The (100) surface of RhPtNi2 (space group I-4m2) (3.6 Å film) was studied in optB88-vdW (remark: doubtful), where its spin polarisation of the electronic states near the Fermi level equals -40.29 %. Within DFT (PBEsol), neutral Vac_In in ordered In₀.₅Ga₀.₅P (space group R3̄m) (32-atom supercell) (remark: doubtful: the moment doesn't fit the electron count, so bands are partly filled on this k-mesh) is found to have a net spin magnetization integrated over the cell of 0.555 μ_B and a maximum site-projected spin moment of 0.058 μ_B. Within vdW-DF2, the (010) surface of PtSTe (space group P21/m) (13.6 Å film) is found to have an electronic density of states near the Fermi level (within about 0.2 eV) of 0.368 states/eV per atom. Within PET-OMAD-S (machine-learned potential), LuLi3Ag2 (space group C2/m) is found to have an atomic volume of 18.5 Å^3/atom. The (110) surface of Zr8Sn (space group I4/mmm) (13.6 Å film) was studied in MACE-MPA-0 (machine-learned potential), where its E_surf equals 1.49 J/m2. Ta₃V₃Pt₂ (space group R32) was studied in r2SCAN meta-GGA, where its electronic density of states near the Fermi level (within about 0.4 eV) equals 1.080 states/eV per atom and its ΔE_mix vs. Pm3̄n V₃Pt and Pm3̄n Ta₃Pt equals 17.75 meV atom⁻¹. Within HISS, Li_Sn in hexagonal Ni₃Sn (1 of 6 replaced) is found to have an electronic density of states near the Fermi level (within about 0.4 eV) of 0.455 states/eV per atom. Ti₃AsSe₃ (space group P6₃/m) was studied in r²SCAN+rVV10, where its atomic volume equals 21.5 Å^3/atom.